Relaxed structures from a DFT study of the reaction Zn(C2H5)2(g) → ZnC2H5* + C2H5* (dissociative adsorption; ZnC2H5 goes to the N rest atom and C2H5 to the Al adatom) at an adatom and the nearest rest atom (bare Al and bare N) on clean AlN(000-1)-2×2 with Al adatoms

They can include metastable forms and reference structures, such as a clean host or a free molecule. Learned potentials proposed many of the starting structures, and made any amorphous part.

A slab (Al51C4H28N51Zn), relaxed in r2SCAN+rVV10 with the first 45 atoms held:
135
Lattice="10.7519 0 0 -5.3759 9.3114 0 0 0 30" pbc="T T F"
H 0.842 0.057 6
H 2.317 0.795 6
H 7.594 2.252 6
H 6.218 3.161 6
H 7.692 3.899 6
H 2.218 5.356 6
H 0.842 6.265 6
H 2.317 7.003 6
H -3.158 8.459 6
N 1.792 0 6.337
N 7.168 3.104 6.337
N 1.792 6.208 6.337
H 7.168 0 6.707
H -0.896 1.552 6.707
H 4.48 1.552 6.707
H 1.792 3.104 6.707
H -0.896 4.656 6.707
H 4.48 4.656 6.707
H -3.584 6.208 6.707
H -0.896 7.76 6.707
H 4.48 7.76 6.707
Al 1.792 0 8.287
Al 7.168 0 8.287
Al -0.896 1.552 8.287
Al 4.48 1.552 8.287
Al 1.792 3.104 8.287
Al 7.168 3.104 8.287
Al -0.896 4.656 8.287
Al 4.48 4.656 8.287
Al -3.584 6.208 8.287
Al 1.792 6.208 8.287
Al -0.896 7.76 8.287
Al 4.48 7.76 8.287
N 3.584 0 8.875
N 8.96 0 8.875
N 0.896 1.552 8.875
N 6.272 1.552 8.875
N -1.792 3.104 8.875
N 3.584 3.104 8.875
N 0.896 4.656 8.875
N 6.272 4.656 8.875
N -1.792 6.208 8.875
N 3.584 6.208 8.875
N -4.48 7.76 8.875
N 0.896 7.76 8.875
Al 6.272 4.657 10.75
Al 0.897 1.55 10.753
Al 6.278 1.552 10.759
Al -1.79 3.104 10.765
Al 3.579 3.109 10.751
Al 0.897 4.658 10.771
Al -1.792 6.208 10.76
Al 3.58 6.208 10.77
Al -4.479 7.762 10.77
Al 0.896 7.754 10.751
Al -1.797 9.306 10.758
Al 3.587 9.31 10.757
N 4.478 1.549 11.332
N 1.79 0.011 11.393
N -0.883 1.552 11.382
N 1.785 3.092 11.385
N 7.163 3.114 11.374
N -0.896 4.655 11.364
N 4.492 4.654 11.381
N 1.785 6.218 11.39
N 7.162 6.198 11.381
N -0.885 7.766 11.388
N 4.481 7.758 11.365
N 1.786 9.299 11.373
Al 4.47 1.558 13.181
Al -0.888 4.655 13.242
Al 4.475 7.751 13.245
Al 1.779 0.02 13.281
Al -0.884 1.548 13.27
Al 1.774 3.088 13.275
Al 7.166 3.131 13.251
Al 4.497 4.659 13.269
Al 1.787 6.213 13.285
Al 7.163 6.198 13.268
Al -0.874 7.764 13.275
Al 1.787 9.279 13.251
N 3.594 0.022 13.845
N 8.949 0.004 13.824
N 6.262 1.549 13.77
N 3.588 3.09 13.811
N 8.951 3.095 13.822
N 0.903 4.651 13.827
N -1.792 6.221 13.822
N 3.583 6.195 13.83
N -4.47 7.763 13.824
N 0.886 1.546 14.027
N 6.279 4.656 14.005
N 0.895 7.762 14.023
Al 6.229 1.54 15.581
Al 3.626 0.083 15.689
Al 3.58 3.098 15.658
Al -1.738 3.195 15.682
Al 0.831 4.65 15.707
Al -1.728 6.106 15.676
Al 3.615 6.255 15.714
Al 6.149 7.758 15.679
Al 3.63 9.21 15.685
Al 0.89 1.582 16.027
Al 6.245 4.667 15.987
Al 0.922 7.715 16.02
N -0.885 4.65 16.235
N 4.466 7.745 16.239
N 4.502 1.594 16.279
N 7.205 0.115 16.427
N 7.198 2.983 16.42
N 1.859 3.199 16.427
N 4.367 4.628 16.431
N 1.858 6.086 16.442
N -3.522 6.311 16.424
N -1.019 7.777 16.448
N -3.514 9.212 16.448
N 9.71 1.549 16.454
Al 8.046 1.552 17.287
Al -2.7 7.742 17.253
Al 2.675 4.65 17.496
Zn 5.124 1.983 17.997
H 7.262 1.644 19.295
C 2.928 4.526 19.436
H 4.966 5.311 19.424
C 6.258 2.085 19.566
H 3.196 3.485 19.68
H 6.482 3.14 19.752
H 3.753 6.519 19.775
H 1.988 4.701 19.972
C 4.021 5.474 19.951
H 5.629 0.309 20.668
C 5.799 1.374 20.838
H 4.214 5.359 21.023
H 4.858 1.807 21.183
H 6.523 1.47 21.651

A slab (Al51C4H28N51Zn), relaxed in r2SCAN+rVV10 with the first 45 atoms held:
135
Lattice="10.7519 0 0 -5.3759 9.3114 0 0 0 30" pbc="T T F"
H 0.842 0.057 6
H 2.317 0.795 6
H 7.594 2.252 6
H 6.218 3.161 6
H 7.692 3.899 6
H 2.218 5.356 6
H 0.842 6.265 6
H 2.317 7.003 6
H -3.158 8.459 6
N 1.792 0 6.337
N 7.168 3.104 6.337
N 1.792 6.208 6.337
H 7.168 0 6.707
H -0.896 1.552 6.707
H 4.48 1.552 6.707
H 1.792 3.104 6.707
H -0.896 4.656 6.707
H 4.48 4.656 6.707
H -3.584 6.208 6.707
H -0.896 7.76 6.707
H 4.48 7.76 6.707
Al 1.792 0 8.287
Al 7.168 0 8.287
Al -0.896 1.552 8.287
Al 4.48 1.552 8.287
Al 1.792 3.104 8.287
Al 7.168 3.104 8.287
Al -0.896 4.656 8.287
Al 4.48 4.656 8.287
Al -3.584 6.208 8.287
Al 1.792 6.208 8.287
Al -0.896 7.76 8.287
Al 4.48 7.76 8.287
N 3.584 0 8.875
N 8.96 0 8.875
N 0.896 1.552 8.875
N 6.272 1.552 8.875
N -1.792 3.104 8.875
N 3.584 3.104 8.875
N 0.896 4.656 8.875
N 6.272 4.656 8.875
N -1.792 6.208 8.875
N 3.584 6.208 8.875
N -4.48 7.76 8.875
N 0.896 7.76 8.875
Al 6.272 4.656 10.75
Al 0.897 1.55 10.753
Al 6.278 1.552 10.758
Al -1.791 3.104 10.765
Al 3.579 3.109 10.752
Al 0.898 4.658 10.771
Al -1.792 6.208 10.76
Al 3.58 6.207 10.77
Al -4.479 7.761 10.769
Al 0.897 7.754 10.752
Al -1.797 9.306 10.758
Al 3.587 9.31 10.757
N 4.478 1.549 11.333
N 1.79 0.011 11.392
N -0.883 1.552 11.382
N 1.785 3.092 11.384
N 7.162 3.114 11.376
N -0.896 4.655 11.363
N 4.492 4.654 11.381
N 1.785 6.218 11.391
N 7.162 6.198 11.383
N -0.885 7.765 11.387
N 4.482 7.758 11.364
N 1.785 9.299 11.373
Al 4.472 1.558 13.184
Al -0.889 4.655 13.24
Al 4.475 7.751 13.243
Al 1.779 0.02 13.278
Al -0.883 1.548 13.27
Al 1.775 3.088 13.274
Al 7.165 3.129 13.253
Al 4.497 4.659 13.269
Al 1.787 6.213 13.285
Al 7.163 6.197 13.269
Al -0.873 7.763 13.274
Al 1.786 9.282 13.252
N 3.594 0.02 13.84
N 8.949 0.004 13.821
N 6.262 1.55 13.779
N 3.588 3.09 13.812
N 8.951 3.096 13.822
N 0.902 4.65 13.827
N -1.791 6.22 13.823
N 3.584 6.195 13.83
N -4.47 7.763 13.825
N 0.888 1.547 14.024
N 6.278 4.656 14.008
N 0.895 7.763 14.021
Al 6.235 1.544 15.594
Al 3.625 0.081 15.681
Al 3.58 3.1 15.658
Al -1.737 3.191 15.68
Al 0.829 4.651 15.708
Al -1.727 6.104 15.678
Al 3.615 6.257 15.712
Al 6.147 7.758 15.679
Al 3.631 9.214 15.682
Al 0.888 1.583 16.021
Al 6.246 4.661 15.991
Al 0.925 7.721 16.016
N -0.887 4.647 16.241
N 4.464 7.747 16.241
N 4.499 1.592 16.272
N 7.208 0.118 16.436
N 9.718 1.548 16.448
N 7.201 2.98 16.433
N 1.86 3.201 16.43
N 4.365 4.631 16.433
N 1.856 6.09 16.438
N -3.522 6.311 16.427
N -1.018 7.777 16.447
N -3.514 9.212 16.445
Al -2.699 7.743 17.25
Al 8.069 1.549 17.297
Al 2.673 4.658 17.492
Zn 5.047 1.928 18.018
H 7.965 2.619 19.082
H 7.716 0.782 19.18
C 2.879 4.626 19.443
H 4.928 5.382 19.456
C 7.476 1.779 19.615
H 3.723 6.634 19.61
C 5.963 1.997 19.722
H 3.13 3.609 19.78
H 1.923 4.855 19.928
C 3.96 5.61 19.913
H 5.774 2.968 20.185
H 5.543 1.239 20.387
H 8.007 1.752 20.571
H 4.097 5.61 21

A slab (Al51C4H28N51Zn), relaxed in r2SCAN+rVV10 with the first 45 atoms held:
135
Lattice="10.7519 0 0 -5.3759 9.3114 0 0 0 30" pbc="T T F"
H 0.842 0.057 6
H 2.317 0.795 6
H 7.594 2.252 6
H 6.218 3.161 6
H 7.692 3.899 6
H 2.218 5.356 6
H 0.842 6.265 6
H 2.317 7.003 6
H -3.158 8.459 6
N 1.792 0 6.337
N 7.168 3.104 6.337
N 1.792 6.208 6.337
H 7.168 0 6.707
H -0.896 1.552 6.707
H 4.48 1.552 6.707
H 1.792 3.104 6.707
H -0.896 4.656 6.707
H 4.48 4.656 6.707
H -3.584 6.208 6.707
H -0.896 7.76 6.707
H 4.48 7.76 6.707
Al 1.792 0 8.287
Al 7.168 0 8.287
Al -0.896 1.552 8.287
Al 4.48 1.552 8.287
Al 1.792 3.104 8.287
Al 7.168 3.104 8.287
Al -0.896 4.656 8.287
Al 4.48 4.656 8.287
Al -3.584 6.208 8.287
Al 1.792 6.208 8.287
Al -0.896 7.76 8.287
Al 4.48 7.76 8.287
N 3.584 0 8.875
N 8.96 0 8.875
N 0.896 1.552 8.875
N 6.272 1.552 8.875
N -1.792 3.104 8.875
N 3.584 3.104 8.875
N 0.896 4.656 8.875
N 6.272 4.656 8.875
N -1.792 6.208 8.875
N 3.584 6.208 8.875
N -4.48 7.76 8.875
N 0.896 7.76 8.875
Al 3.581 3.107 10.75
Al 8.96 0.001 10.762
Al 0.894 1.548 10.751
Al 6.28 1.552 10.761
Al 8.959 3.102 10.77
Al 0.895 4.659 10.766
Al 6.276 4.654 10.75
Al -1.792 6.207 10.76
Al 3.581 6.21 10.766
Al -4.478 7.761 10.769
Al 0.897 7.759 10.754
Al -1.796 9.306 10.758
N 4.481 1.548 11.334
N 1.791 0.011 11.39
N -0.883 1.553 11.386
N 1.784 3.093 11.373
N 7.16 3.113 11.386
N -0.896 4.655 11.363
N 4.493 4.657 11.372
N 1.786 6.218 11.385
N 7.161 6.198 11.383
N -0.885 7.763 11.387
N 4.482 7.758 11.362
N 1.783 9.301 11.385
Al 4.49 1.549 13.184
Al -0.9 4.647 13.242
Al 4.476 7.765 13.239
Al 1.783 0.021 13.276
Al -0.888 1.551 13.281
Al 1.77 3.084 13.252
Al 7.162 3.12 13.275
Al 4.505 4.666 13.251
Al 1.783 6.216 13.272
Al 7.161 6.197 13.271
Al -0.872 7.757 13.273
Al 1.786 9.291 13.277
N 3.597 0.018 13.837
N 8.954 0.002 13.823
N 6.256 1.551 13.82
N 3.589 3.095 13.778
N 8.95 3.097 13.83
N 0.904 4.648 13.821
N -1.794 6.217 13.824
N 3.583 6.196 13.821
N -4.469 7.766 13.825
N 0.9 1.552 14.019
N 6.269 4.661 14.013
N 0.895 7.75 14.02
Al 3.599 3.072 15.593
Al 3.633 0.073 15.676
Al 6.268 1.548 15.67
Al -1.763 3.155 15.713
Al 0.789 4.649 15.681
Al -1.73 6.098 15.678
Al 3.633 6.299 15.68
Al 6.149 7.763 15.68
Al 3.613 9.251 15.702
Al 0.85 1.558 16.013
Al 6.29 4.634 15.999
Al 0.929 7.769 16.017
N -0.898 4.636 16.242
N 4.467 7.764 16.244
N 4.497 1.587 16.276
N 7.219 0.106 16.42
N 9.726 1.548 16.434
N 7.21 2.99 16.446
N 1.876 3.198 16.434
N 4.356 4.626 16.434
N 1.857 6.087 16.445
N -3.524 6.313 16.428
N -1.016 7.77 16.442
N -3.506 9.215 16.447
Al -2.693 7.742 17.248
Al 2.682 4.661 17.296
Al 8.084 1.532 17.492
Zn 4.407 2.186 18.034
H 3.603 5.103 19.093
H 2.089 4.03 19.167
C 7.943 1.399 19.448
H 5.828 0.815 19.54
H 1.558 8.776 19.481
C 3.08 4.272 19.612
C 3.97 3.032 19.723
H 8.893 1.021 19.843
C 6.81 0.468 19.896
H 7.817 2.394 19.892
H 4.905 3.307 20.216
H 3.478 2.298 20.366
H 2.801 4.727 20.567
H 6.725 0.379 20.985

A slab (Al51C4H28N51Zn), relaxed in r2SCAN+rVV10 with the first 45 atoms held:
135
Lattice="10.7519 0 0 -5.3759 9.3114 0 0 0 30" pbc="T T F"
H 0.842 0.057 6
H 2.317 0.795 6
H 7.594 2.252 6
H 6.218 3.161 6
H 7.692 3.899 6
H 2.218 5.356 6
H 0.842 6.265 6
H 2.317 7.003 6
H -3.158 8.459 6
N 1.792 0 6.337
N 7.168 3.104 6.337
N 1.792 6.208 6.337
H 7.168 0 6.707
H -0.896 1.552 6.707
H 4.48 1.552 6.707
H 1.792 3.104 6.707
H -0.896 4.656 6.707
H 4.48 4.656 6.707
H -3.584 6.208 6.707
H -0.896 7.76 6.707
H 4.48 7.76 6.707
Al 1.792 0 8.287
Al 7.168 0 8.287
Al -0.896 1.552 8.287
Al 4.48 1.552 8.287
Al 1.792 3.104 8.287
Al 7.168 3.104 8.287
Al -0.896 4.656 8.287
Al 4.48 4.656 8.287
Al -3.584 6.208 8.287
Al 1.792 6.208 8.287
Al -0.896 7.76 8.287
Al 4.48 7.76 8.287
N 3.584 0 8.875
N 8.96 0 8.875
N 0.896 1.552 8.875
N 6.272 1.552 8.875
N -1.792 3.104 8.875
N 3.584 3.104 8.875
N 0.896 4.656 8.875
N 6.272 4.656 8.875
N -1.792 6.208 8.875
N 3.584 6.208 8.875
N -4.48 7.76 8.875
N 0.896 7.76 8.875
Al 8.958 0 10.76
Al 0.896 1.55 10.75
Al 6.279 1.553 10.758
Al 3.583 3.109 10.751
Al 8.956 3.103 10.769
Al 0.897 4.659 10.766
Al 6.274 4.653 10.753
Al -1.792 6.207 10.759
Al 3.582 6.208 10.768
Al -4.479 7.76 10.767
Al 0.898 7.759 10.753
Al -1.795 9.305 10.761
N 4.485 1.55 11.332
N 1.788 0.009 11.381
N -0.886 1.553 11.379
N 1.786 3.094 11.376
N 7.158 3.109 11.396
N -0.896 4.653 11.361
N 4.494 4.657 11.382
N 1.786 6.219 11.384
N 7.162 6.196 11.38
N -0.882 7.76 11.384
N 4.48 7.76 11.36
N 1.781 9.305 11.393
Al 4.483 1.551 13.182
Al -0.895 4.659 13.238
Al 4.481 7.756 13.237
Al 1.78 0.012 13.264
Al -0.886 1.551 13.264
Al 1.778 3.091 13.259
Al 7.154 3.119 13.285
Al 4.504 4.663 13.269
Al 1.789 6.219 13.271
Al 7.165 6.196 13.267
Al -0.872 7.753 13.271
Al 1.778 9.295 13.282
N 3.596 0.014 13.799
N 8.951 0.006 13.822
N 3.594 3.091 13.791
N 8.952 3.097 13.823
N 0.905 4.656 13.82
N -1.795 6.215 13.822
N 3.581 6.2 13.822
N -4.471 7.758 13.818
N 6.247 1.551 13.86
N 0.891 1.552 13.994
N 6.28 4.661 14.026
N 0.904 7.754 14.028
Al 3.621 0.055 15.634
Al 3.621 3.053 15.623
Al 6.15 1.553 15.714
Al -1.733 3.211 15.676
Al 0.811 4.652 15.688
Al -1.739 6.135 15.69
Al 3.636 6.279 15.689
Al 6.186 7.761 15.685
Al 3.642 9.204 15.675
Al 0.902 1.55 15.964
Al 6.273 4.685 16.017
Al 0.898 7.727 16.02
N -0.887 4.666 16.24
N 4.488 7.749 16.239
N 4.425 1.557 16.344
N 9.737 1.551 16.419
N 1.868 3.192 16.391
N 4.365 4.642 16.395
N -1.012 7.773 16.401
N -3.51 9.218 16.388
N 7.218 0.108 16.451
N 7.219 2.995 16.451
N 1.872 6.071 16.473
N -3.506 6.339 16.472
Al 8.085 1.551 17.244
Al 2.72 4.603 17.335
Al -2.665 7.804 17.338
Zn 3.705 1.623 18.234
H -1.378 8.448 18.688
H 3.975 4.185 18.808
H -3.151 9.013 18.901
H 2.221 3.6 18.995
C 3.297 3.405 19.217
C -2.088 9.135 19.192
C 3.438 3.466 20.742
C -1.953 8.948 20.702
H 4.458 3.214 21.035
H -2.169 7.931 21.042
H -0.939 9.19 21.026
H 2.747 0.309 21.232
H 2.777 2.738 21.213
H 3.206 4.447 21.163
